Calculated properties

dissociation of SiH₂Cl₂ into SiH₂Cl and Cl in the gas phase by r2SCAN-D4//ωB97X-D3(BJ) (remark: not checked against measurements) → bond dissociation energy at 0 K 4.61 eV
gas-phase dissociation InMe(acac) → InMe + acac, acac: acetylacetonato by PBE0-D3(BJ)//ωB97X-D3(BJ) (remark: not checked against measurements) → bond dissociation energy at 0 K 2.38 eV
fragmentation of MoH into molybdenum and hydrogen atoms in the vapor phase by PBE0-D3(BJ)//ωB97X-D3(BJ) (remark: not checked against measurements) → bond dissociation energy at 0 K 2.26 eV
dissociation of SbO₂F into SbOF and O in the gas phase by ωB97M-V//ωB97X-D3(BJ) (remark: not checked against measurements) → bond dissociation energy at 0 K 1.92 eV
the gas-phase dissociation GeMe2(vinyl) → GeMe2 + C2H3 by B2GP-PLYP-D3(BJ)//ωB97X-D3(BJ) (remark: not checked against measurements; a structure keeps a stray imaginary mode) → bond dissociation energy at 0 K 2.51 eV
the gas-phase dissociation Ga(NHMe) → Ga + NHMe by B2GP-PLYP-D3(BJ)//ωB97X-D3(BJ) (remark: not checked against measurements) → bond dissociation energy at 0 K 3.39 eV
the gas-phase dissociation WO2(NH2) → WO2 + NH2 by CCSD(T)//ωB97X-D3(BJ) (remark: not checked against measurements) → bond dissociation energy at 0 K 4.55 eV
gas-phase dissociation GeCl3(NEtMe) → GeCl3 + NEtMe by r2SCAN-D4//ωB97X-D3(BJ) (remark: not checked against measurements) → bond dissociation energy at 0 K 2.73 eV
gas-phase dissociation SbCl2(NMe2) → SbCl(NMe2) + Cl by B2GP-PLYP-D3(BJ)//ωB97X-D3(BJ) (remark: not checked against measurements) → bond dissociation energy at 0 K 3.47 eV
dissociation of HC₃N into NCCC and H in the gas phase, parent molecule: cyanoacetylene by ωB97M-V//ωB97X-D3(BJ) (remark: not checked against measurements) → bond dissociation energy at 0 K 5.92 eV
gas-phase dissociation Ta(NtBu) → Ta + NtBu by CCSD(T)//ωB97X-D3(BJ) (remark: not checked against measurements; an atom's spin-orbit lowering may be too small) → bond dissociation energy at 0 K 5.91 eV
the gas-phase dissociation NiHF → NiF + H by B2GP-PLYP-D3(BJ)//ωB97X-D3(BJ) (remark: not checked against measurements) → bond dissociation energy at 0 K 2.35 eV
gas-phase dissociation SiMe2(NEtMe) → SiMe2 + NEtMe by B2GP-PLYP-D3(BJ)//ωB97X-D3(BJ) (remark: not checked against measurements) → bond dissociation energy at 0 K 2.94 eV
the gas-phase dissociation NHSiMe3 → (CH3)2SiNH + CH3, parent molecule: trimethylsilylaminyl radical by PBE0-D3(BJ)//ωB97X-D3(BJ) (remark: not checked against measurements) → bond dissociation energy at 0 K 1.87 eV
reaction Fe(C₄H₆)(CO)₂(g) → Fe(C₄H₆)(CO)(g) + CO(g), ligand: butadiene by ωB97M-V//ωB97X-D3(BJ) (remark: not checked against measurements; a ground state's spin is unsure; spin-contaminated) → bond dissociation energy at 0 K 1.07 eV
reaction RuF(OH)(g) → RuF(g) + OH(g) by B2GP-PLYP-D3(BJ)//ωB97X-D3(BJ) (remark: not checked against measurements) → bond dissociation energy at 0 K 4.12 eV